formula & symmetry & case & theory & a-axis length [Å] & lattice parameter c [Å] & calculated density [g/cm³] & average nearest-neighbor distance [Å] & d$_{min}$(Pd–first shell) [Å] & distance from palladium to the furthest atom in its first coordination sphere [Å] \\
\hline
Pd$_{5}$Ru & P-62m & uniaxially strained by +3% along [11-20] & r²SCAN & 4.745 & 4.470 & 11.83 & 2.693 & 2.660 & 2.838 \\